{"formula": "CoRuGa2(331)", "sg": "Fm-3m, #225", "xc": "r²SCAN", "vacuum work function [eV]": 4.64}
{"formula": "LaAgO3", "sg": "Pnma", "xc": "r²SCAN", "bulk modulus K [GPa]": 107}